gaseous SiCl3(hmds) (name: (bis(trimethylsilyl)amino)trichlorosilane) was studied in binary-encounter-Bethe (BEB) theory on G0W0 levels//ωB97X-D3(BJ) (remark: not checked against measurements), where its total electron ionization cross section at 70 eV equals 40.6 Å², its total electron ionization cross section at 100 eV equals 38.9 Å², its total electron ionization cross section at 200 eV equals 30.0 Å², its total electron ionization cross section at 500 eV equals 17.2 Å² and its total electron ionization cross section at 1000 eV equals 10.3 Å². Within HSE06-D3(BJ)//r2SCAN+rVV10 with a ωB97M-V cluster correction, the etch step (*O)3Si(OH) + HF(g) + H2O(g) → (*O)2SiF(OH) + *OH + H2O(g) (HF breaking the Si-O back bond, with H2O as the proton's relay) on α-quartz SiO2(10-10) surface with 7.6 vicinal Si-OH groups per nm² (simulation box with 1.31 nm² in-plane area) (remark: not checked against measurements) is found to have a total adsorption energy of the two co-adsorbed reactants (negative for exothermic adsorption) of -1.28 eV, a relative energy of the separated products (separated reactants = 0) of 0.29 eV and a relative energy of the adsorbed product state (separated reactants = 0) of -0.15 eV. An Os substitutional on Ga in beta-Ga2O3 (charge +2, spin 3/2, on the Ga site with 6 O at a mean 2.00 Å, about Cs symmetry, nucleus: Ga with 4 O at 1.81 to 1.90 Å, 3.41 Å from the atom with the most spin, mean of 2 alike) was studied in r2SCAN on HSE06 geometries, where its C_Q(⁶⁹Ga) equals 26.3 MHz and its net spin within the atom's Voronoi cell equals 0.008 electrons. the reaction Ta(Cp)* → Ta* + (Cp)* on Si-terminated TaSi2(10-12) precovered with 15.7 Si per nm² (slab area 1.53 × 10⁻¹⁴ cm² per cell) was studied in harmonic transition-state theory on rev-vdW-DF2 (remark: this method missed its lab check on clean surfaces' barriers; the surface itself rearranges; the layer has a lower arrangement that the search missed; the layer is metastable; DFT didn't follow the whole path), where its base-10 logarithm of the forward reaction rate constant in s⁻¹ at 200 °C equals -23.3, its base-10 logarithm of the forward reaction rate constant in s⁻¹ at 300 °C equals -16.9 and its base-10 logarithm of the forward reaction rate constant in s⁻¹ at 400 °C equals -12.4. A Zn atom (bonded to 4 O; 3.69 Å from the defect) at an O vacancy (charge 0; the missing O was bonded to 1 Ga and 3 Zn; nearest metals Ga at 1.4 Å, Zn at 1.7 Å, Zn at 2.0 Å, Zn at 2.3 Å and Zn at 3.4 Å) in amorphous Ga-Zn-O with Ga:Zn = 1:5 was studied in HSE06 on r2SCAN geometries (remark: such values missed their lab check; a learned potential made the glass), where its C_Q(⁶⁷Zn) equals 22.1 MHz. Within r2SCAN+rVV10, the reaction AlCH3(g) → AlCH3* (adsorption of a growth species) on AlN(000-1) covered with H (H on three of every four top atoms, 1.00 nm² cell) (remark: includes a rearrangement of the surface; its k-points omit Γ, so the gap may be too wide) is found to have a calculated gap of the adsorbate-covered slab, surface states included of 1.71 eV. R-stacked bilayer H-WTe2 in the AbA BcB configuration (stacking order: bottom → top, anions: uppercase) was studied in HSE06-D3(BJ) on r2SCAN+rVV10 geometries (remark: not checked against measurements), where its electrostatic potential difference (vacuum above minus vacuum below) equals -48.7 mV. Within r2SCAN, the (210) surface of TiC (space group Fm-3m) (15.5 Å slab, with a stepped cut in a cell of 4.33 × 9.68 Å, on one of the slab's two faces, for the outermost C atom) (remark: may depend on the slab's thickness) is found to have a net Bader charge, the lower of its 2 different values of -1.74 e, a net Bader charge, the higher of its 2 different values of -0.88 e, a nearest-neighbor C-C distance of 1.373 Å and a closest C-Ti contact of 2.109 Å. Within HSE06 ΔSCF, an O atom (bonded to 1 H at 1.00 Å and 2 Ga at 1.80 to 2.00 Å; bonded to the added H; 2.4 Å into the amorphous InGaZnO4 from the interface) at an O vacancy with added 2 H (charge +4; 1.9 Å into the amorphous InGaZnO4 from the interface) in a stack of a-Al2O3 on a-InGaZnO4 (remark: atoms' shifts narrowly missed their lab check; one small model of the interface; includes a wider rearrangement of the stack; atoms move off their sites; the passivant doesn't stay bonded at the defect) is found to have an O 1s BE shift (reference: mean peak position inside the amorphous InGaZnO4, defect absent) of 2.74 eV. a near-interface V_As plus O for Al2O3 on As-terminated In0.5Ga0.5As(001) (top interface Al2O3/In0.5Ga0.5As(001) with As termination, no. 1, 1.1 Å on the In0.5Ga0.5As side) was studied in HSE06 (remark: one site in one model), where its total spin magnetisation in charge state -1 equals 0.00 μ_B, its shortest interatomic distance from the O atom to a bonded neighbour, Al, charge state -1 equals 1.714 Å and its IAO partial charge on O (charge state -1) equals -0.86 e. Within r2SCAN, Be at the Mo Σ3 (112) symmetric tilt GB with [1-10] tilt axis (bcc) (on the Mo site under the strongest compression, 1 solute/0.73 nm²) (remark: this method missed its lab check) is found to have an energy change on moving the solute from a substitutional site in bulk Mo to the segregation site of 0.12 eV. An O atom (bonded to O, and to O of the surface) of intact adsorbed O3 on pristine (001) facet of m-HfO2 (adsorbed at a surface density of 0.95 × 10¹⁴ per cm²) was studied in HSE06 ΔSCF on r2SCAN+rVV10 geometries (remark: not checked against measurements; the surface is metastable, as it has a lower form; at best metastable, as a reacted form is lower; a bond of the surface opens; less sure, as electrons probably drifted into a level that the hole pulls down), where its O 1s core-electron binding energy shift (ΔCEBE) relative to O bound to O in an isolated O3 molecule equals -0.93 eV.